Calculated properties

Formula & Symmetry & Functional & Result \\
\hline
NpSeI & Pmmn, no. 59 & r²SCAN+rVV10 & hole density-of-states effective mass 3.8 mₑ; N$_{v}$ at 300 K 1.8e+20 per cm³; separation of the two highest valence bands in the VBM spin channel 0.00 eV \\
In$_{3}$SiF$_{7}$ & Cm, no. 8 & r²SCAN+rVV10 & hole density-of-states effective mass 4.4 mₑ; N$_{v}$ at 300 K 2.3e+20 per cm³; energy separation ΔE to the next valence band 0.46 eV \\
CrI$_{2}$ (chromium(II) iodide) & C2/m, no. 12 & r²SCAN+U+rVV10 & hole density-of-states effective mass 2.3 mₑ; N$_{v}$ at 300 K 8.8e+19 per cm³; separation of the two highest valence bands in the VBM spin channel 0.58 eV \\
ScPSe$_{2}$S$_{2}$ & P$\bar{1}$, no. 2 & r²SCAN+rVV10 & hole density-of-states effective mass 3.2 mₑ; N$_{v}$ at 300 K 1.4e+20 per cm³; energy separation ΔE to the next valence band 0.14 eV \\
CoSeCl & P2$_{1}$/m, no. 11 & r²SCAN+rVV10 & hole density-of-states effective mass 4.7 mₑ; N$_{v}$ at 300 K 2.6e+20 per cm³; energy separation ΔE to the next valence band 0.26 eV \\
TlAgHg$_{2}$Cl$_{8}$ & P$\bar{1}$, no. 2 & r²SCAN+rVV10 & hole density-of-states effective mass 3.8 mₑ; N$_{v}$ at 300 K 1.9e+20 per cm³; energy separation ΔE to the next valence band 0.34 eV \\
C18H10FeN6Ni & Pnnm & r²SCAN+rVV10 & hole density-of-states effective mass 4.8 mₑ; N$_{v}$ at 300 K 2.6e+20 per cm³; energy separation ΔE to the next valence band 0.00 eV \\
MnP$_{2}$S$_{6}$ & C2, no. 5 & r²SCAN+rVV10 & hole density-of-states effective mass 3.9 mₑ; N$_{v}$ at 300 K 1.9e+20 per cm³; separation of the two highest valence bands in the VBM spin channel 0.01 eV \\
Na7O2I3 & Cmmm & r²SCAN+rVV10 & hole density-of-states effective mass 6.8 mₑ; N$_{v}$ at 300 K 4.5e+20 per cm³; energy separation ΔE to the next valence band 0.00 eV \\
La$_{2}$Bi$_{7}$O$_{14}$ & P1, no. 1 & r²SCAN+rVV10 & hole density-of-states effective mass 4.9 mₑ; N$_{v}$ at 300 K 2.7e+20 per cm³; separation of the two highest valence bands in the VBM spin channel 0.25 eV \\
Al3(PO4)2F3·7H2O & P-1 & r²SCAN+rVV10 & hole density-of-states effective mass 15 mₑ; N$_{v}$ at 300 K 1.4e+21 per cm³; energy separation ΔE to the next valence band 0.04 eV \\
SrN$_{2}$I$_{2}$ & C2/m, no. 12 & r²SCAN+rVV10 & hole density-of-states effective mass 4.7 mₑ; N$_{v}$ at 300 K 2.6e+20 per cm³; energy separation ΔE to the next valence band 0.01 eV \\
Cu$_{2}$ICl$_{3}$ & Pm, no. 6 & r²SCAN+rVV10 & hole density-of-states effective mass 5.6 mₑ; N$_{v}$ at 300 K 3.3e+20 per cm³; separation of the two highest valence bands in the VBM spin channel 0.02 eV \\
MgV$_{6}$O$_{5}$F$_{19}$ & P1, no. 1 & r²SCAN+U+rVV10 & hole density-of-states effective mass 12 mₑ; N$_{v}$ at 300 K 1e+21 per cm³; separation of the two highest valence bands in the VBM spin channel 0.02 eV \\
CuTiPS5 & P-1 & r²SCAN+rVV10 & hole density-of-states effective mass 5.3 mₑ; N$_{v}$ at 300 K 3e+20 per cm³; energy separation ΔE to the next valence band 0.00 eV \\
LiSbO$_{2}$ & P2$_{1}$/c, no. 14 & r²SCAN+rVV10 & hole density-of-states effective mass 9.6 mₑ; N$_{v}$ at 300 K 7.5e+20 per cm³; energy separation ΔE to the next valence band 0.00 eV \\
ZrSnSe$_{4}$ & Imm2, no. 44 & r²SCAN+rVV10 & hole density-of-states effective mass 1.2 mₑ; N$_{v}$ at 300 K 3.2e+19 per cm³; energy separation ΔE to the next valence band 0.51 eV \\
Tl2ThAs2O6 & C2/m & r²SCAN+rVV10 & hole density-of-states effective mass 1.3 mₑ; N$_{v}$ at 300 K 3.7e+19 per cm³; energy separation ΔE to the next valence band 0.42 eV \\
TiOS & P2$_{1}$/m, no. 11 & r²SCAN+rVV10 & hole density-of-states effective mass 1.2 mₑ; N$_{v}$ at 300 K 3.4e+19 per cm³; energy separation ΔE to the next valence band 0.63 eV \\
YPSe$_{2}$S$_{2}$ & P$\bar{1}$, no. 2 & r²SCAN+rVV10 & hole density-of-states effective mass 2.7 mₑ; N$_{v}$ at 300 K 1.1e+20 per cm³; energy separation ΔE to the next valence band 0.13 eV \\
C6H4N3NaO3S & P21/c & r²SCAN+rVV10 & hole density-of-states effective mass 8.0 mₑ; N$_{v}$ at 300 K 5.7e+20 per cm³; energy separation ΔE to the next valence band 0.00 eV \\